RPBE run on silicon dangling bond with O_2Ge back-bonds near the interface of a SiO2 layer on Ge(001), 1.1 Å into the amorphous SiO2 from interface 2, total charge 0, reaction: Si• + NH3 → Si-NH2 + H (remark: one path at one site in one model; the bonds that change differ from those named; the released atom ends up bonded, not free; the products have a lower arrangement; not checked against measurements) finished: FS energy referenced to the separated reactants, neutral dangling bond and gas-phase NH3 = 0.65 eV
r2SCAN+rVV10 run on pristine Mo(110) slab, band of the rock of CH2 bonded to two Mo and O (mixed with the twist of CH2 bonded to two Mo and O; one mode per cell) at the reacting site after the step OMe* → H2C=O* + H* (earlier: OMe is adsorbed alone), supercell cross-section 1.1 nm² (remark: such values missed their lab check in r2SCAN+rVV10; the product may have lower forms) finished: harmonic frequency ω = 549 1/cm, harmonic wavenumber after deuteration (H → D) = 395 1/cm
r²SCAN run on Ga-Zn-O in the amorphous phase (Ga:Zn at. ratio 1:5), O atom (bonded to 4 Zn; 2.84 Å from the defect) at an O vacancy (charge +2; the missing O was bonded to 4 Zn; nearest metals Zn at 1.9 Å, Zn at 2.0 Å, Zn at 2.3 Å, Zn at 2.4 Å and Ga at 2.9 Å) (remark: not checked against measurements; a learned potential made the glass; without the cell's charged background, about 0.2 eV higher per unit of positive charge; with the core hole its sign may differ) finished: initial-state O 1s core-level binding energy shift relative to the O average in the defect-free film = 0.04 eV, initial-state O 1s core-level shift (CLS) from the same atom's binding energy in the pristine structure = 0.18 eV
HSE run on hafnium zirconate (HfZrO4) (Pc), point defect W(Hf), polar orthorhombic phase, Hf and Zr in alternate (001) planes, charge +1, spin 1/2, about C1 symmetry, nucleus: O with 1 W at 2.03 Å, 1 Hf at 2.09 Å and 1 Zr at 2.20 Å, 2.03 Å from the atom with the most spin finished: ¹⁷O HFC principal value Aii (lowest in magnitude) = 4.07 MHz, ¹⁷O HFC principal value Aii (second largest in magnitude) = -6.10 MHz, largest-magnitude principal value of the ¹⁷O hyperfine tensor = 6.28 MHz, core spin-polarisation contribution to A_iso(¹⁷O) = 0.82 MHz
rev-vdW-DF2 run on substitutional Rh at the W site 1.2 Å below the Si-terminated (112) surface of tetragonal WSi2 (remark: this method missed its lab check on pure metals) finished: substitutional energy of Rh at the W site (μ_Rh and μ_W from the pure solids) = -0.69 eV, E_segr from a like site at 5.1 Å depth to this site (negative if exothermic) = -0.75 eV
LAK on r2SCAN geometries run on low-density amorphous InGaZnO4 (4.75 g/cm³), O atom (bonded to 3 In; 2.38 Å from the defect) at an O vacancy holding one H (charge -1; as H on metal; the missing O was bonded to 3 In; nearest metals In at 1.7 Å, In at 1.7 Å, In at 2.2 Å, Zn at 3.1 Å and Zn at 3.3 Å) (remark: such values missed their lab check; a learned potential made the glass; it may ionize in a larger cell; metals trap two of the electrons, and in HSE06 such forms are almost never as stable as charge +1) finished: ¹⁷O quadrupole coupling C_Q (eQV_zz/h) = 3.56 MHz
r2SCAN on HSE06 geometries run on α-quartz silicon dioxide, B(Si)-S(O) pair, defect charge 0, electron spin 1/2, point symmetry ~C1 finished: N↑ − N↓ summed over all B atoms = 0.00 electrons, N↑ − N↓ summed over all O atoms = 0.14 electrons, N↑ − N↓ summed over all S atoms = 0.85 electrons, N↑ − N↓ summed over all Si atoms = 0.00 electrons
r2SCAN+rVV10 run on F monomer on Rh(111) (remark: not checked against measurements; the slab's magnetism may be an artefact) finished: adsorption energy referenced to the isolated gas-phase atom (negative if bound) = -3.730 eV
ωB97X-D3(BJ) run on gas-phase silylation Rh(EtCp)(cod) + SiH4 → Rh(SiH3)(cod) + EtCpH, EtCpH: 1-ethylcyclopentadiene, cod: 1,5-cyclooctadiene finished: length of the reacting Rh–C bond in the first reactant = 2.21 Å, Mayer bond index for the Rh-C bond that reacts in the first reactant = 1.80, Rh Hirshfeld charge (first reactant) = 0.35 e, length of the reacting H–Si bond in the second reactant = 1.48 Å, MBO(H–Si) for the reacting bond in the second reactant = 0.96
r²SCAN run on In-Ga-O in the amorphous phase (In:Ga at. ratio 1:5), O atom (bonded to 3 Ga; 3.51 Å from the defect) at interstitial H (charge +1; as a hydroxyl; nearest metals Ga at 2.4 Å, Ga at 2.5 Å, Ga at 2.6 Å, Ga at 3.0 Å and Ga at 3.4 Å) (remark: not checked against measurements; a learned potential made the glass; without the cell's charged background, about 0.2 eV higher per unit of positive charge; with the core hole its sign may differ) finished: initial-state O 1s core-level binding energy shift relative to the O average in the defect-free film = -0.38 eV, initial-state O 1s core-level shift (CLS) from the same atom's binding energy in the pristine structure = 0.04 eV
HSE run on monoclinic hafnium dioxide (P21/c), Sr(Hf)-W(Hf) pair, charge +1, spin 1/2, about C1 symmetry, nucleus: W with 7 O at 1.80 to 2.24 Å, part of the defect, 3.87 Å from the atom with the most spin (remark: transition-metal guests' couplings missed their lab check; this charge is never the stable one; the PAW potential made test molecules' isotropic parts too large; the isotropic part lacks core polarization; in a test radical the isotropic part was over 25% off the all-electron value) finished: ¹⁸³W Fermi contact coupling a_iso = -0.06 MHz
r2SCAN+rVV10 run on Ta(NtBu)(NEt2)3 adsorbed on Si(100)-(2×1), with one F on each dimer atom, coverage 0.42 per nm², reacted: TaC16H39N4F (with F from the surface, on Si) (remark: not checked against measurements; other products may be lower) finished: E_ads for reactive adsorption from the gas phase (negative if exothermic) = -1.51 eV
DD-PBE0 on HSE06 geometries run on disilicon dinitride oxide (Si2N2O) (Cmc21), point defect Co(Si), defect charge -2, electron spin 3/2, point symmetry ~C1 finished: N↑ − N↓ summed over all Co atoms = 2.70 electrons, N↑ − N↓ summed over all N atoms = 0.17 electrons, N↑ − N↓ summed over all O atoms = 0.08 electrons, N↑ − N↓ summed over all Si atoms = 0.05 electrons
HSE run on O interstitial (O_i) near the interface, o-HfO2(100) on a-SiO2, 1.2 Å from interface 1 in a-SiO2, bonded to 2 O for q = +2 and to 1 Hf + 1 Si for q = -2 (remark: one site in one model; not converged with the cell's size; this method missed its lab check; includes rebonding) finished: mass-weighted distortion ΔQ (0/-2) = 20.3 amu^½ Å
ωB97M-V//ωB97X-D3(BJ) run on gas-phase ligand exchange MoCp2Cl2 + Al(CH3)3 → Mo(CH3)Cp2Cl + Al(CH3)2Cl (remark: spin-contaminated) finished: Eckart tunneling correction factor for the highest transition state at 100 °C = 1, Eckart tunneling correction factor for the highest transition state at 200 °C = 1, Eckart tunneling correction factor for the highest transition state at 300 °C = 1, Eckart tunneling correction factor for the highest transition state at 400 °C = 1
HSE run on anatase (titania), point defect Mn(Ti), charge +1, spin 2, about Cs symmetry, nucleus: Ti with 6 O at 1.91 to 1.99 Å, 3.0 Å from the atom with the most spin (remark: not checked against measurements; a lower, rearranged state exists; a state with opposed spins is lower; the ground state is unsure) finished: e²qQ/h of ⁴⁷Ti = -5.37 MHz, nuclear quadrupole coupling asymmetry η = 0.26